Calculated properties

PBE+D3 run on Bi2Sb2Se3Te3 in Cm, neutral Sb vacancy (site 2 of 2), 30-atom cell finished: calculated widest gap near the Fermi level = 0.288 eV, calculated gap between filled and empty levels = 0.000 eV
HSE06@PBE run on zinc tin oxide ZnSn2O5 in Cmcm, (001) surface plane, slab thickness = 15.6 Å finished: electron affinity = 5.7 eV